DFT results

The reaction Hf(NEtMe)4 → C12H31HfN4* + H* (by C-H scission; Hf(NEtMe)4 = tetrakis(ethylmethylamido)hafnium) at a full inhibitor layer of aniline (bound by aniline → C6H6N* + ½ H2; 2.7 per nm²) on clean (110) facet of W (1.48 nm² surface unit cell, gas-phase pressure of 10 Pa) was studied in transition-state theory on rev-vdW-DF2//r²SCAN+rVV10 (remark: not checked against measurements; a product has no bond to the surface, and might desorb; assumes that the H is carried off; with estimated vibrations), where its log10 of the net rate per site in s⁻¹ at 150 °C, for this reaction in the absence of competing ones equals -7.2, its log10 of the net rate per site in s⁻¹ at 250 °C, for this reaction in the absence of competing ones equals -7.2 and its log10 of the net rate per site in s⁻¹ at 350 °C, for this reaction in the absence of competing ones equals -7.2. The reaction HfCl4 → HfCl3* + Cl* at a full inhibitor layer of pyridine (bound by pyridine → pyridine*; 1.9 per nm²) on disordered RuO2 on Ru(0001) with an OH density of 3.8 nm⁻² (ruthenium native-oxide model) (1.57 nm² surface unit cell, gas-phase pressure of 10 Pa) was studied in transition-state theory on optB88-vdW//r²SCAN+rVV10 (remark: not checked against measurements; an upper limit; its electronic state is in doubt; one patch of a glass that a learned potential made; the reference layer relaxed to a lower form; with estimated vibrations), where its log10 of the net rate per site in s⁻¹ at 150 °C, for this reaction in the absence of competing ones equals 4.2, its log10 of the net rate per site in s⁻¹ at 250 °C, for this reaction in the absence of competing ones equals 4.1 and its log10 of the net rate per site in s⁻¹ at 350 °C, for this reaction in the absence of competing ones equals 4.1. The reaction HfCl4 → HfCl3* + Cl* at a full inhibitor layer of benzoic acid (bound by PhCOOH + OH* → C7H5O2* + H2O; 5.0 per nm²), less one molecule per cell, on amorphous HfO2 surface with an OH density of 6.7 nm⁻² (1.19 nm² surface unit cell, gas-phase pressure of 10 Pa) was studied in transition-state theory on r²SCAN+rVV10 (remark: not checked against measurements; from a constrained structure, not a true saddle; one patch of a glass that a learned potential made; the product can fall back, so it assumes a further step that takes 1 s; the top may be a constrained point on the way into the layer; with estimated vibrations), where its log10 of the net rate per site in s⁻¹ at 150 °C, for this reaction in the absence of competing ones equals -5.7, its log10 of the net rate per site in s⁻¹ at 250 °C, for this reaction in the absence of competing ones equals -7.2 and its log10 of the net rate per site in s⁻¹ at 350 °C, for this reaction in the absence of competing ones equals -8.2. The reaction [C6H6N]* + Ru(cymene)(chd) → [C6H6N]Ru(cymene)* + chd (Ru(cymene)(chd) = (1,3-cyclohexadiene)(p-cymene)ruthenium) at a full inhibitor layer of aniline (bound by aniline → C6H6N* + ½ H2; 4.5 per nm²) on bare (100) face of TiN (1.78 nm² surface unit cell, gas-phase pressure of 10 Pa) was studied in transition-state theory on r²SCAN+rVV10 (remark: not checked against measurements; from a constrained structure, not a true saddle; the final products' energy is unknown; with estimated vibrations), where its log10 of the net rate per site in s⁻¹ at 150 °C, for this reaction in the absence of competing ones equals -71.5, its log10 of the net rate per site in s⁻¹ at 250 °C, for this reaction in the absence of competing ones equals -58.3 and its log10 of the net rate per site in s⁻¹ at 350 °C, for this reaction in the absence of competing ones equals -49.3.